We ran r²SCAN+rVV10 on a surface O atom (bonded to 3 Hf, and to Zr of the adsorbate; 1.4 Å below the adsorbate-free surface's top heavy atom) beside the adsorbed product of the step O-H* + O-Zr(C5H5)(NMe2)2* → (O)2Zr(C5H5)(NMe2)* + HNMe2 (earlier: ZrCp(NMe2)3 binds at O-H and loses NMe2 as HNMe2) on OH-terminated m-HfO₂(1̄11) (terminal OH: 2.3 nm⁻², bridging OH: 2.3 nm⁻²) (areal coverage of 0.76 per square nanometer) (remark: the product may have lower forms) and found that its shortest O–Hf bond length is 2.09 Å, its O-Hf bond length (max) is 2.28 Å and its oxygen–zirconium bond distance to the adsorbate is 2.61 Å.

We ran HISS on near-interface C_O in an a-SiO₂/a-InGaZnO₄ stack (in the amorphous InGaZnO₄, 2.5 Å away from interface 2) (remark: one site in one model; the glass itself may hold the carrier; includes a wider rearrangement of the stack; an unsure charge correction; the same calculation in HSE06 missed its lab check) and found that its E_t − E_v (+6/+4), a-InGaZnO₄ is 2.78 eV.

When a pair made of Bi at a substitutional site and Zn at a substitutional site (Bi_Si–Zn_Si) in diamond cubic Si (ground-state structure at each charge state q) is calculated with r2SCAN meta-GGA, the E(1-/0) - E_VBM is 0.15 eV, the pressure coefficient of ε(0/-1) − E_V is -3 meV/GPa and the d(E_C − E_T)/dp, 0/-1 level is -15 meV/GPa.

We ran DD-r²SCAN on a pair made of Mg substituting for Si and Mg substituting for Si (Mg_Si–Mg_Si) in 4H-CSi (Si_k–Si_k site pair, M(q = -2) = 2 μ_B, M(q = -3) = 1 μ_B) (remark: the spin is unsure; the pair isn't bound at some charges; such values missed their lab check) and found that its emission bandwidth at 0 K for electron capture by a center of charge -2 is 0.43 eV and its spectral width of the emission at T = 0 K (h⁺ capture, initial q = -3) is 0.27 eV.

When a substrate-free (112̄0) slab of 8 cation planes cut from hexagonal La₂O₃ (space group P-3m1) (hkl in the 3.9 × 3.9 × 6.1 Å cell setting, 4 H₂O/41 Å² adsorbed on each face) is calculated with LDA on r²SCAN+rVV10 geometries (remark: not checked against measurements; some molecules are loosely bound and turn easily; sensitive to the arrangement of H), the size of the vacuum-level shift from one face to the other is 0.17 eV.

We ran r²SCAN+rVV10 on WSe2 (P63/mmc) (2H polytype, in tension along [10-10], other stresses relaxed) and found that its true stress at 1% tensile strain is 1.87 GPa, its true stress at 2.5% tensile strain is 4.46 GPa, its true stress at 5% tensile strain is 8.32 GPa, its true stress at 7.5% tensile strain is 11.6 GPa, its true stress at 10% tensile strain is 14.5 GPa and its true stress at 12.5% tensile strain is 16.9 GPa.

When splitting of chemisorbed Si₂Cl₆ into adsorbed SiCl₂SiCl₃ and a chlorine adatom on Si-terminated Mo₅Si₃(110) is calculated with harmonic transition-state theory on RPBE//rev-vdW-DF2, the log₁₀(k_−1/s⁻¹), reverse step, per site with θ = 1 for each reacting adsorbate, T = 300 °C is 0.4 and the reactive sticking coefficient at 300 °C (log10) is -14.3.

We ran PBEsol on HSE06 geometries on a regular Si-Si bond with added S (charge 0; 0.9 Å into the Si from the interface; nearest its centre are S at 0.8 Å, Si at 1.8 Å and Si at 1.8 Å) in a stack of nitrided Si(001)/SiO₂ stack (remark: atoms' shifts narrowly missed their lab check; one small model of the interface) and found that its initial-state contribution to the defect-induced N 1s binding-energy shift of an atom 4.2 Å from the defect's center is 0.00 eV and its initial-state contribution to the defect-induced O 1s binding-energy shift of an atom 4.3 Å from the defect's center is 0.01 eV.